Calculated properties

r²SCAN+rVV10 gives monoclinic Cs3 Se8 Zr4 (space group Pm) a density of 5.27 g/cc, an E_hull (compound itself excluded from the hull) of 18 meV per atom, an atomisation energy per atom of 4.81 eV/atom and a density of states at the Fermi level of 0.37 per eV per atom.
r²SCAN+rVV10 predicts that orthorhombic Ba1 Ge5 In1 (space group Cmc2₁) has a density of 6.06 g/cc, an E_hull (compound itself excluded from the hull) of 50 meV per atom, an atomisation energy per atom of 3.85 eV/atom and a density of states at the Fermi level of 0.20 per eV per atom.
optB86b-vdW predicts that Ga(NH3)2F3 (space group C2/m) has a density of 2.69 g/cc and an E_hull (compound itself excluded from the hull) of -2 meV per atom.
PBEsol predicts that tetragonal Ca1 Ge1 Si1 (space group I4₁md) has a density of 3.65 g/cc and a density of states at the Fermi level of 0.30 per eV per atom.
PBEsol predicts that SnSbTe (space group P3m1) has a density of 6.62 g/cc and a density of states at the Fermi level of 0.03 per eV per atom.
r2SCAN gives tetragonal strontium trisulfide (space group P4̄2₁m) a density of 3.38 g/cc and an E_hull (compound itself excluded from the hull) of 40 meV per atom.
r²SCAN+rVV10 gives trigonal Ag1 Cl2 K3 (space group P3̄m1) a density of 2.49 g/cc, an E_hull (compound itself excluded from the hull) of 110 meV per atom and an atomisation energy per atom of 2.84 eV/atom.
r2SCAN gives LiTaS3 (space group C2/m) a density of 4.60 g/cc, an E_hull (compound itself excluded from the hull) of -1 meV per atom and an atomisation energy per atom of 4.92 eV/atom.
r²SCAN+rVV10 predicts that tetragonal Ca1 S2 Sn1 (space group P4/nmm) has a density of 3.90 g/cc and an atomisation energy per atom of 4.40 eV/atom.
r²SCAN+rVV10 gives orthorhombic Au1 K2 Na1 O2 (space group Ibam) a density of 5.12 g/cc, an E_hull (compound itself excluded from the hull) of 67 meV per atom and an atomisation energy per atom of 3.21 eV/atom.
r²SCAN+D3 predicts that BaAlSiH (space group P-3m1) has a density of 3.81 g/cc and an E_hull (compound itself excluded from the hull) of 16 meV per atom.
r2SCAN gives Cs6WO6 (space group R-3) a density of 5.87 g/cc, an E_hull (compound itself excluded from the hull) of 44 meV per atom and an atomisation energy per atom of 4.05 eV/atom.
r²SCAN+rVV10 predicts that hexagonal Ba2 K5 P3 (space group P6₃/mmc) has a density of 2.83 g/cc, an E_hull (compound itself excluded from the hull) of 14 meV per atom and an atomisation energy per atom of 2.65 eV/atom.
r2SCAN gives orthorhombic La3 Sb1 (space group Cmcm) a density of 6.34 g/cc, an atomisation energy per atom of 4.34 eV/atom and a density of states at the Fermi level of 0.919 per eV per atom.
PBEsol predicts that rocksalt titanium nitride has a density of 5.53 g/cc and a density of states at the Fermi level of 0.40 per eV per atom. Experiment gives it a density of 5.43 g/cm³ (face-centred cubic).
rev-vdW-DF2 gives orthorhombic Cl2 Ge2 Se3 (space group Amm2) a density of 3.91 g/cc.